Computed values

Formula	Symmetry	System	Theory	Result
K3TaS4	Pnma	-	r2SCAN+rVV10	vibrational contribution to the free energy at 50 K 30 meV/atom; vibrational contribution to the free energy at 100 K 25 meV/atom; vibrational contribution to the free energy at 200 K 2 meV/atom; vibrational contribution to the free energy at 298 K -32 meV/atom; vibrational contribution to the free energy at 600 K -178 meV/atom; vibrational contribution to the free energy at 1000 K -430 meV/atom
cubic MgBa2TeO6	Fm-3m, no. 225	-	DFT (r2SCAN)	max. phonon frequency 719 1/cm; mean vibrational frequency 324 1/cm; Debye temperature from the first moment of the phonon density of states 621 K; largest frequency gap in the phonon band structure 50 1/cm; zero-point vibrational energy 60.2 meV/atom; specific heat capacity at constant volume cV (T = 298 K) 0.380 J/g·K
monoclinic RuMgLaSrO6	Pc, no. 7	-	r2SCAN and HSE06	highest electromechanical coupling k² in the thickness-shear mode 0.4 %; largest thin-film piezoelectric coefficient e31,f 0.32 C/m²; largest energy harvesting figure of merit e31,f²/ε 0.56 GPa
triclinic GaSe2	P-1, no. 2	temp. 600 K	r2SCAN+rVV10	lattice contribution to the thermal conductivity along a within one grain of size 100 nm 2.6 W/m·K; grain-interior phonon thermal conductivity parallel to b at 100 nm grain size 0.39 W/m·K; lattice thermal conductivity κL of an individual 100 nm crystallite along the c axis 1.6 W/m·K